Simulation summary

We ran r2SCAN meta-GGA on Sn segregant at the Al-terminated Mo(110)/α-Al<sub>2</sub>O<sub>3</sub>(0001) coincidence interface (area per solute 0.77 nm², supercell with 11:4 surface cells, rotation angle 7.1°, in-plane strains in Al<sub>2</sub>O<sub>3</sub> of 2.4% and -3.9%) (remark: not checked against measurements; an idealized interface, with no sites tried inside the Al2O3; the cell's two interfaces act on each other across the thin layer) and found that its min E<sub>seg</sub> vs. substitutional solute in bulk Mo (E<sub>seg</sub> < 0: segregation favored) is -1.25 eV.

We ran r2SCAN meta-GGA on Ru solute at the Σ9(221)[1-10] STGB in bcc Mo (substitutional at the most open Mo site, one solute per 0.89 nm²) (remark: this method missed its lab check) and found that its solute binding energy relative to a substitutional site in bulk Mo, negative if bound is -0.30 eV.

We ran r2SCAN meta-GGA on Al at the Mo(110)/β-Si<sub>3</sub>N<sub>4</sub>(0001) coincidence interface (on the highest-compression Mo site, 1 solute per 1.05 nm², 15:2 surface-cell ratio, 19.5° in-plane rotation, Si<sub>3</sub>N<sub>4</sub> under 3.6% and 1.5% strain) (remark: not checked against measurements; an idealized interface, with no sites tried inside the Si3N4) and found that its solute binding energy relative to a substitutional site in bulk Mo, negative if bound is 0.41 eV.

We ran DFT (PBEsol) on indium at the coincidence-lattice interface between the (001) faces of Mo and TiN (area per solute 0.79 nm², supercell with 8:9 surface cells, rotation angle 45°, in-plane strains in TiN of -0.7% and -0.7%) (remark: not checked against measurements; an idealized interface, with no sites tried inside the TiN) and found that its min E<sub>seg</sub> vs. substitutional solute in bulk Mo (E<sub>seg</sub> < 0: segregation favored) is -1.36 eV.

When Al segregant at the Ta-terminated Mo(110)/WC-type TaN(0001) coincidence interface (area per solute 1.05 nm², supercell with 15:14 surface cells, rotation angle 0.4°, in-plane strains in TaN of 1.4% and -0.7%) is calculated with RPBE (remark: not checked against measurements; an idealized interface, with no sites tried inside the TaN), the min E<sub>seg</sub> vs. substitutional solute in bulk Mo (E<sub>seg</sub> < 0: segregation favored) is -0.14 eV.

When P at the Mo(110)/Ru(0001) coincidence interface (area per solute 1.05 nm², surface cell ratio 15:16, relative rotation 24.7°, residual Ru strain 3% / 0.9%) is calculated with r2SCAN meta-GGA (remark: not checked against measurements; an idealized interface, with no sites tried inside the Ru), the min E<sub>seg</sub> vs. substitutional solute in bulk Mo (E<sub>seg</sub> < 0: segregation favored) is -1.14 eV.

We ran r2SCAN meta-GGA on F at the Mo(110)/Ti(0001) coincidence interface (area per solute 1.05 nm², surface cell ratio 15:14, relative rotation 0.4°, residual Ti strain 1.4% / -0.6%) (remark: not checked against measurements; an idealized interface, with no sites tried inside the Ti; the partner has distorted; a lower, rearranged form isn't counted) and found that its min E<sub>seg</sub> vs. substitutional solute in bulk Mo (E<sub>seg</sub> < 0: segregation favored) is -4.94 eV.

We ran r2SCAN meta-GGA on Mn at the coincidence-site interface formed by Mo(110) and 3C-SiC(111) with Si termination (Mo-site substitutional solute 1.0 Å off the interface plane, 1 solute per 0.84 nm², 6:5 surface-cell ratio, 19.5° in-plane rotation, SiC under 2.3% and 0.2% strain) (remark: not checked against measurements; an idealized interface, with no sites tried inside the SiC) and found that its solute binding energy relative to a substitutional site in bulk Mo, negative if bound is -0.25 eV.

When Re at the Mo(110)/bcc Ta(110) coincidence interface (area per solute 0.63 nm², surface cell ratio 9:8, relative rotation 19.5°, residual Ta strain 1.1% / 1.1%) is calculated with DFT (PBEsol) (remark: not checked against measurements; an idealized interface, with no sites tried inside the Ta; an atom of the conductor has entered the other material), the min E<sub>seg</sub> vs. substitutional solute in bulk Mo (E<sub>seg</sub> < 0: segregation favored) is -0.47 eV.

When S at the coincidence interface of Mo(110) with O-terminated α-quartz SiO2(0001) (one solute atom per 1.19 nm², matched at 17:6 surface cells, rotated by 4.7°, SiO2 strained by -0.9% and -4.3%) is calculated with RPBE (remark: not checked against measurements; an idealized interface, with no sites tried inside the SiO2; the partner has distorted), the min E<sub>seg</sub> vs. substitutional solute in bulk Mo (E<sub>seg</sub> < 0: segregation favored) is -2.43 eV.